DFT results

amorphous In-Ga-Zn-O (In:Ga:Zn = 4:2:3), O atom (bonded to 1 In, 1 Ga and 1 Zn; to 1 In, 1 Ga and 2 Zn without the defect; 1.51 Å from the defect) at interstitial H (charge +1; as a hydroxyl; nearest metals Zn at 2.3 Å, In at 2.4 Å, Ga at 2.5 Å, Zn at 2.7 Å and In at 3.0 Å) by r2SCAN (remark: not checked against measurements; a learned potential made the glass; includes a lasting rearrangement of the glass; without the cell's charged background, about 0.2 eV higher per unit of positive charge; with the core hole its sign may differ) → initial-state oxygen 1s core-electron binding energy minus its mean value in the film without defects -0.43 eV, defect-induced initial-state shift in the O 1s binding energy of the same atom -0.32 eV
low-density a-InGaZnO4 model with ρ = 5.53 g·cm⁻³, O atom (bonded to 1 Ga and 3 Zn; 3.06 Å from the defect) at interstitial H (charge +1; as a hydroxyl; nearest metals In at 2.5 Å, Zn at 2.6 Å, Zn at 2.8 Å, Ga at 2.9 Å and Zn at 3.2 Å) by r2SCAN (remark: not checked against measurements; a learned potential made the glass; without the cell's charged background, about 0.2 eV higher per unit of positive charge; with the core hole its sign may differ) → initial-state oxygen 1s core-electron binding energy minus its mean value in the film without defects 0.48 eV, defect-induced initial-state shift in the O 1s binding energy of the same atom 0.12 eV
amorphous In-Ga-Zn-O (In:Ga:Zn = 3:1:2), O atom (bonded to 3 In; to 3 In and 1 Ga without the defect; 3.09 Å from the defect) at an O vacancy holding one H (charge +1; as H on metal; the missing O was bonded to 2 In, 1 Ga and 1 Zn; nearest metals In at 2.0 Å, In at 2.2 Å, Ga at 2.3 Å, Zn at 2.9 Å and Ga at 3.3 Å) by r2SCAN (remark: not checked against measurements; a learned potential made the glass; without the cell's charged background, about 0.2 eV higher per unit of positive charge; with the core hole its sign may differ) → initial-state oxygen 1s core-electron binding energy minus its mean value in the film without defects -0.98 eV, defect-induced initial-state shift in the O 1s binding energy of the same atom -0.78 eV
amorphous In-Ga-Zn-O (In:Ga:Zn = 10:1:1), O atom (bonded to 2 In and 1 Ga; 2.56 Å from the defect) at an O vacancy holding one H (charge +1; as H on metal; the missing O was bonded to 3 In; nearest metals In at 2.0 Å, In at 2.3 Å, In at 2.4 Å, In at 3.1 Å and In at 3.6 Å) by r2SCAN (remark: not checked against measurements; a learned potential made the glass; without the cell's charged background, about 0.2 eV higher per unit of positive charge; with the core hole its sign may differ) → initial-state oxygen 1s core-electron binding energy minus its mean value in the film without defects 0.45 eV, defect-induced initial-state shift in the O 1s binding energy of the same atom 0.28 eV
amorphous In-Ga-Zn-O (In:Ga:Zn = 2:1:2), O atom (bonded to 2 In, 1 Ga and 1 Zn; 3.53 Å from the defect) at interstitial H (charge +1; as a hydroxyl; nearest metals Ga at 2.3 Å, Ga at 2.3 Å, Zn at 2.7 Å, In at 2.8 Å and Zn at 3.0 Å) by r2SCAN (remark: not checked against measurements; a learned potential made the glass; without the cell's charged background, about 0.2 eV higher per unit of positive charge; with the core hole its sign may differ) → initial-state oxygen 1s core-electron binding energy minus its mean value in the film without defects 0.51 eV, defect-induced initial-state shift in the O 1s binding energy of the same atom 0.10 eV
amorphous In-Ga-Zn-O (In:Ga:Zn = 3:2:1), O atom (bonded to 1 In, 2 Ga and 1 Zn; 3.78 Å from the defect) at interstitial H (charge -1; as H on metal; nearest metals In at 1.9 Å, In at 1.9 Å, Zn at 2.7 Å, In at 3.2 Å and In at 3.3 Å) by r2SCAN (remark: not checked against measurements; a learned potential made the glass; usually not the lowest form at this charge; without the cell's charged background, about 0.2 eV higher per unit of positive charge; with the core hole its sign may differ) → initial-state oxygen 1s core-electron binding energy minus its mean value in the film without defects -0.06 eV, defect-induced initial-state shift in the O 1s binding energy of the same atom -0.20 eV
Ga2O3 in the amorphous state, O atom (bonded to 3 Ga; 3.45 Å from the defect) at an O vacancy holding two H (charge +2; as one H on metal and a hydroxyl; the missing O was bonded to 3 Ga; nearest metals Ga at 1.8 Å, Ga at 1.9 Å, Ga at 2.2 Å, Ga at 2.8 Å and Ga at 2.9 Å) by r2SCAN (remark: not checked against measurements; a learned potential made the glass; without the cell's charged background, about 0.2 eV higher per unit of positive charge; with the core hole its sign may differ) → initial-state oxygen 1s core-electron binding energy minus its mean value in the film without defects 0.28 eV, defect-induced initial-state shift in the O 1s binding energy of the same atom 0.20 eV
amorphous Ga-Zn oxide (Ga:Zn = 1:5), O atom (bonded to 4 Zn; 3.67 Å from the defect) at an O vacancy (charge +2; the missing O was bonded to 1 Ga and 2 Zn; nearest metals Zn at 2.3 Å, Zn at 2.6 Å, Zn at 2.7 Å, Zn at 2.7 Å and Ga at 3.1 Å) by r2SCAN (remark: not checked against measurements; a learned potential made the glass; includes a lasting rearrangement of the glass; without the cell's charged background, about 0.2 eV higher per unit of positive charge; with the core hole its sign may differ) → initial-state oxygen 1s core-electron binding energy minus its mean value in the film without defects 0.40 eV, defect-induced initial-state shift in the O 1s binding energy of the same atom 0.54 eV
amorphous In-Zn oxide (In:Zn = 1:3), O atom (bonded to 3 In and 1 Zn; 3.31 Å from the defect) at interstitial H (charge -1; as H on metal; nearest metals Zn at 1.8 Å, Zn at 1.9 Å, In at 2.1 Å, Zn at 2.9 Å and Zn at 3.0 Å) by r2SCAN (remark: not checked against measurements; a learned potential made the glass; usually not the lowest form at this charge; without the cell's charged background, about 0.2 eV higher per unit of positive charge; with the core hole its sign may differ) → initial-state oxygen 1s core-electron binding energy minus its mean value in the film without defects -0.36 eV, defect-induced initial-state shift in the O 1s binding energy of the same atom 0.00 eV
amorphous InZnO_x (In/Zn = 1/5), O atom (bonded to 4 Zn; 2.78 Å from the defect) at interstitial H (charge -1; as H on metal; nearest metals Zn at 1.6 Å, Zn at 1.7 Å, Zn at 2.4 Å, Zn at 2.6 Å and Zn at 3.1 Å) by r2SCAN (remark: not checked against measurements; a learned potential made the glass; usually not the lowest form at this charge; without the cell's charged background, about 0.2 eV higher per unit of positive charge; with the core hole its sign may differ) → initial-state oxygen 1s core-electron binding energy minus its mean value in the film without defects 0.29 eV, defect-induced initial-state shift in the O 1s binding energy of the same atom -0.06 eV
amorphous In-Ga-Zn-O (In:Ga:Zn = 1:2:1), O atom (bonded to 3 In and 1 Zn; 3.17 Å from the defect) at an O vacancy holding one H (charge -1; as H on metal; the missing O was bonded to 3 In and 1 Ga; nearest metals Ga at 2.3 Å, In at 2.3 Å, In at 2.4 Å, In at 2.5 Å and Zn at 3.1 Å) by r2SCAN (remark: not checked against measurements; a learned potential made the glass; it may ionize in a larger cell; metals trap two of the electrons, and in HSE06 such forms are almost never as stable as charge +1; includes a lasting rearrangement of the glass; without the cell's charged background, about 0.2 eV higher per unit of positive charge; with the core hole its sign may differ) → initial-state oxygen 1s core-electron binding energy minus its mean value in the film without defects 0.06 eV, defect-induced initial-state shift in the O 1s binding energy of the same atom -0.20 eV
amorphous In-Ga-Zn-O (In:Ga:Zn = 2:1:1), O atom (bonded to 2 In, 1 Ga and 1 Zn; to 1 In, 1 Ga and 1 Zn without the defect; 2.54 Å from the defect) at an O vacancy holding one H (charge -1; as H on metal; the missing O was bonded to 1 In, 1 Ga and 1 Zn; nearest metals In at 2.2 Å, In at 2.6 Å, Ga at 3.3 Å, Zn at 3.6 Å and Ga at 3.8 Å) by r2SCAN (remark: not checked against measurements; a learned potential made the glass; it may ionize in a larger cell; metals trap two of the electrons, and in HSE06 such forms are almost never as stable as charge +1; includes a lasting rearrangement of the glass; without the cell's charged background, about 0.2 eV higher per unit of positive charge; with the core hole its sign may differ) → initial-state oxygen 1s core-electron binding energy minus its mean value in the film without defects -0.59 eV, defect-induced initial-state shift in the O 1s binding energy of the same atom -0.11 eV
amorphous InGaO_x (In/Ga = 3/1), O atom (bonded to 4 In; 3.80 Å from the defect) at interstitial H (charge -1; as H on metal; nearest metals In at 1.8 Å, In at 2.2 Å, In at 2.5 Å, In at 3.0 Å and In at 3.1 Å) by r2SCAN (remark: not checked against measurements; a learned potential made the glass; usually not the lowest form at this charge; without the cell's charged background, about 0.2 eV higher per unit of positive charge; with the core hole its sign may differ) → initial-state oxygen 1s core-electron binding energy minus its mean value in the film without defects -0.20 eV, defect-induced initial-state shift in the O 1s binding energy of the same atom 0.02 eV
amorphous InGaO_x (In/Ga = 1/1), O atom (bonded to 1 In and 2 Ga; 3.14 Å from the defect) at interstitial H (charge -1; as H on metal; nearest metals Ga at 1.6 Å, Ga at 2.5 Å, Ga at 2.5 Å, In at 2.9 Å and Ga at 3.2 Å) by r2SCAN (remark: not checked against measurements; a learned potential made the glass; usually not the lowest form at this charge; without the cell's charged background, about 0.2 eV higher per unit of positive charge; with the core hole its sign may differ) → initial-state oxygen 1s core-electron binding energy minus its mean value in the film without defects 0.04 eV, defect-induced initial-state shift in the O 1s binding energy of the same atom 0.07 eV
amorphous In-Ga-Zn-O (In:Ga:Zn = 1:4:1), O atom (of a hydroxyl; neighbours Ga at 1.90 Å (which has 5 O), Ga at 2.00 Å (6 O); H at 0.963 Å; 0.96 Å from the defect) at interstitial H (charge -1; as a hydroxyl; nearest metals Ga at 2.4 Å, Ga at 2.4 Å, Ga at 2.5 Å, In at 2.7 Å and In at 2.9 Å) by r2SCAN (remark: not checked against measurements; a learned potential made the glass; metals trap two of the electrons, and in HSE06 such forms are almost never as stable as charge +1; includes a lasting rearrangement of the glass; without the cell's charged background, about 0.2 eV higher per unit of positive charge; with the core hole its sign may differ) → initial-state oxygen 1s core-electron binding energy minus its mean value in the film without defects 0.45 eV, defect-induced initial-state shift in the O 1s binding energy of the same atom 0.47 eV
amorphous In-Ga-Zn oxide (In:Ga:Zn = 1:3:2), O atom (bonded to 2 Ga and 1 Zn; 2.87 Å from the defect) at an O vacancy holding one H (charge +1; as H on metal; the missing O was bonded to 1 In, 1 Ga and 2 Zn; nearest metals Ga at 1.7 Å, Zn at 2.1 Å, Zn at 2.3 Å, In at 2.8 Å and Ga at 3.5 Å) by r2SCAN (remark: not checked against measurements; a learned potential made the glass; without the cell's charged background, about 0.2 eV higher per unit of positive charge; with the core hole its sign may differ) → initial-state oxygen 1s core-electron binding energy minus its mean value in the film without defects 0.15 eV, defect-induced initial-state shift in the O 1s binding energy of the same atom -0.07 eV